1. the gas-phase dissociative ionization e⁻ + Zr(SiH3)4 → Zr(SiH3)3⁺ (rearranged) + SiH3 + 2 e⁻: B2GP-PLYP-D3(BJ)//ωB97X-D3(BJ) (remark: not checked against measurements) thermochemical threshold at 0 K 7.94 eV
2. gas-phase ion-pair formation e⁻ + tBuNHNH2 → CH3C(CH2)(CH3)NHNH2⁺ (rearranged) + H⁻ + e⁻, parent molecule: tert-butylhydrazine: CCSD(T)//ωB97X-D3(BJ) (remark: not checked against measurements) thermochemical threshold at 0 K 8.38 eV
3. gas-phase dissociative ionization e⁻ + Ta(O)Me2 → Ta(O)Me⁺ + CH3 + 2 e⁻: B2GP-PLYP-D3(BJ)//ωB97X-D3(BJ) (remark: not checked against measurements) thermochemical threshold at 0 K 10.54 eV
4. gas-phase electron-impact ion-pair formation S₂Cl₂ + e⁻ → SCl⁺ + SCl⁻ + e⁻, parent molecule: disulfur dichloride: ωB97M-V//ωB97X-D3(BJ) (remark: not checked against measurements) thermochemical threshold at 0 K 9.73 eV
5. e + WCl₃Br₂ → Cl + WCl₂Br₂+ + 2e (dissociative ionization, gas phase): PBE0-D3(BJ)//ωB97X-D3(BJ) (remark: not checked against measurements) thermochemical threshold at 0 K 10.65 eV
6. gas-phase EI fragmentation pathway FeI(CO) + e⁻ → Fe(CO) + I⁺ + 2e⁻: PBE0-D3(BJ)//ωB97X-D3(BJ) (remark: not checked against measurements; includes a large, rough spin-orbit shift; a ground state's spin is unsure) thermochemical threshold at 0 K 14.05 eV
7. dissociative electron capture by gaseous IrH(CO) to form the IrH⁻ anion and neutral CO: PBE0-D3(BJ)//ωB97X-D3(BJ) (remark: not checked against measurements) thermochemical threshold at 0 K 1.36 eV
8. dissociative electron capture by gaseous MoH(CO)₃ to give Mo(CO)₃ + H⁻: ωB97M-V//ωB97X-D3(BJ) (remark: not checked against measurements) thermochemical threshold at 0 K 1.09 eV
9. the gas-phase dissociative electron attachment e⁻ + Ni(CO)3(OH2) → Ni(CO)2(OH2)⁻ (as loosely held pieces) + CO: ωB97M-V//ωB97X-D3(BJ) (remark: not checked against measurements; the double hybrid and the other functionals disagree) thermochemical threshold at 0 K 0.57 eV
10. gas-phase dissociative ionization e⁻ + PdCp(OH) → PdCp⁺ + OH + 2 e⁻: PBE0-D3(BJ)//ωB97X-D3(BJ) (remark: not checked against measurements; a ground state's spin is unsure) thermochemical threshold at 0 K 9.53 eV
11. gas-phase dissociative ionization e⁻ + MoCl3(NEt2) → MoCl3⁺ + NEt2 + 2 e⁻: r²SCAN-D4//ωB97X-D3(BJ) (remark: not checked against measurements) thermochemical threshold at 0 K 11.66 eV
12. the gas-phase dissociative ionization e⁻ + GaO(OH) → GaO⁺ + OH + 2 e⁻: PBE0-D3(BJ)//ωB97X-D3(BJ) (remark: not checked against measurements) thermochemical threshold at 0 K 13.38 eV
13. the gas-phase ion-pair formation e⁻ + Si(allyl)H3 → Si(allyl)H2⁺ + H⁻ + e⁻: r²SCAN-D4//ωB97X-D3(BJ) (remark: not checked against measurements) thermochemical threshold at 0 K 9.57 eV
14. gas-phase dissociative electron attachment e⁻ + 4-ClC6H4NH2 → C6H6N⁻ (SMILES Nc1cc[c]cc1) + Cl, parent molecule: 4-chloroaniline: r²SCAN-D4//ωB97X-D3(BJ) (remark: not checked against measurements) thermochemical threshold at 0 K 3.30 eV
15. F⁻ + TiF₂⁺ ion-pair channel of gas-phase TiF₃ under electron impact: CCSD(T)//ωB97X-D3(BJ) (remark: not checked against measurements) thermochemical threshold at 0 K 11.01 eV
16. dissociative electron capture by gaseous TaOCl₂ to give TaOCl + Cl⁻: CCSD(T)//ωB97X-D3(BJ) (remark: not checked against measurements; a ground state's spin is unsure; lacks the spin-orbit correction) thermochemical threshold at 0 K 1.77 eV